DFT results

## Al3B3N4P2 (P3m1)
DFT-LDA results
density of electronic states g(E) within roughly 0.4 eV on either side of the Fermi level: 0.095 states/eV per atom

## tetragonal Y₂Cu₄As₅ (I4/mmm, No. 139), +1.6% uniaxial strain along [110], other dimensions held
r²SCAN results
density of electronic states g(E) within roughly 0.4 eV on either side of the Fermi level: 0.302 states/eV per atom
strain energy: 2.281 meV/atom
σ (uniaxial, tension positive): 2.348 GPa

## cubic Fe₂TiO₄ (Fd3̄m, No. 227)
r2SCAN+rVV10 results
density of electronic states g(E) within roughly 0.4 eV on either side of the Fermi level: 0.439 states/eV per atom
spin polarisation of the electronic states near the Fermi level: -100 %
maximum spin magnetic moment on a single atom: 3.650 μ_B
lab value: Fe2TiO4 (phase not stated): ordered moment 4.2 μB (for Fe, 4.2 K)

## trigonal MnCo₃Al₂ (P3̄m1, No. 164), +1.5% uniaxial strain along [0001]
GGA-PBEsol results
density of electronic states g(E) within roughly 0.4 eV on either side of the Fermi level: 0.622 states/eV per atom
spin polarisation of the electronic states near the Fermi level: 54.16 %
maximum spin magnetic moment on a single atom: 2.699 μ_B
strain energy: 2.798 meV/atom
σ (uniaxial, tension positive): 5.255 GPa

## rhombohedral Fe₆ZrGe₄ (R3̄m, No. 166), spins 120° order
DFT-LDA results
density of electronic states g(E) within roughly 0.4 eV on either side of the Fermi level: 1.336 states/eV per atom
maximum spin magnetic moment on a single atom: 1.235 μ_B
relative energy ΔE (FM start = 0): 129.9 meV per Fe atom

## orthorhombic Ba₂La₂CuAgO₈ (Amm2, No. 38)
BEEF-vdW results
density of electronic states g(E) within roughly 0.4 eV on either side of the Fermi level: 0.263 states/eV per atom

## tetragonal GeSeS (P4/mbm, No. 127)
r²SCAN results
density of electronic states g(E) within roughly 0.4 eV on either side of the Fermi level: 0.082 states/eV per atom

## CrNbN2 (Cm)
r²SCAN results
density of electronic states g(E) within roughly 0.4 eV on either side of the Fermi level: 0.125 states/eV per atom
maximum spin magnetic moment on a single atom: 2.656 μ_B